compound, symmetry, case, method, remark, result
tetragonal LaVO4, I41/amd, V on La's site, the study of a defect in HSE06 (with r2SCAN's lattice and size correction), -, "defect's donor level by HSE06, below the conduction-band bottom 2.63 eV; defect's acceptor level by HSE06, above the valence-band top 3.49 eV; defect's deepest level by HSE06, from the nearer band edge 2.03 eV"
rutile SnO2, -, Cr substitutional on Sn (Cr_Sn), the study of a defect in HSE06 (in r2SCAN's lattice), -, "defect's donor level by HSE06, below the conduction-band bottom 2.38 eV; defect's acceptor level by HSE06, above the valence-band top 1.66 eV; defect's deepest level by HSE06, from the nearer band edge 1.18 eV"
tialite (Al2TiO5), -, Cl in an interstitial position (Cl_i), the study of a defect in HSE06 (with r2SCAN's lattice and size correction), -, "defect's donor level by HSE06, below the conduction-band bottom 2.68 eV; defect's acceptor level by HSE06, above the valence-band top 2.16 eV; defect's deepest level by HSE06, from the nearer band edge 2.16 eV"
Ba2Nb2O7, C2/m, F substitutional on O (F_O), the study of a defect in HSE06 (with r2SCAN's lattice and size correction), -, "defect's donor level by HSE06, below the conduction-band bottom 1.46 eV; defect's acceptor level by HSE06, above the valence-band top 5.16 eV; defect's deepest level by HSE06, from the nearer band edge 1.46 eV"
BaGa4O7, C2/c, Sb substitutional on Ga (Sb_Ga), the study of a defect in HSE06 (with r2SCAN's lattice and size correction), -, "defect's donor level by HSE06, below the conduction-band bottom 2.48 eV; defect's deepest level by HSE06, from the nearer band edge 1.81 eV"
In4Sb3As, P-43m, Ga in an interstitial position (Ga_i), a hydrogen-like model (on r2SCAN+rVV10's band mass), a hydrogen-like estimate, "defect's donor level by HSE06, below the conduction-band bottom 0.00 eV; defect's deepest level by HSE06, from the nearer band edge 0.00 eV"
ZnAlSbTe, R3m, Nb substitutional on Al (Nb_Al), the study of a defect in HSE06 (with r2SCAN+rVV10's lattice and size correction), -, "defect's donor level by HSE06, below the conduction-band bottom 1.73 eV; defect's acceptor level by HSE06, above the valence-band top 1.79 eV; defect's deepest level by HSE06, from the nearer band edge 0.32 eV"
BaV8O21, P-1, Mo on V's site, the study of a defect in HSE06 (with r2SCAN's lattice and size correction), -, "defect's donor level by HSE06, below the conduction-band bottom 0.60 eV; defect's deepest level by HSE06, from the nearer band edge 0.60 eV"